1. an O vacancy near the interface of SiO2 on Si3N4, 1.4 Å into the amorphous SiO2 from interface 2, at a site bonded to 2 Si: TASK (remark: one site in one model; shallow levels aren't counted; the defect moves or rebonds away from this site) stable charge across the gap of amorphous Si3N4 0.00 e